BiSbTe₃ in No. 10, (001) surface plane, top layer 2 Te, then BiSb | r2SCAN+rVV10 | cleavage energy per unit area: 20.0 meV/Å² | half the trace of the surface stress tensor (tensile positive): 0.2 N/m